First-principles data

Q: What does r2SCAN+rVV10 give for a near-interface V_O–F complex for a-Al$_{2}$O$_{3}$ on SnO(001) (2.7 Å deep in SnO, measured from interface 1) (remark: one site in one model; one charge is only metastable; its depth differs with its charge; the same calculation in HSE06 missed its lab check)?
A: The transition level above valence band of SnO (+1/0) is 0.59 eV, the transition level above valence band of SnO (+1/-1) is 0.62 eV and the transition level above valence band of SnO (0/-1) is 0.65 eV.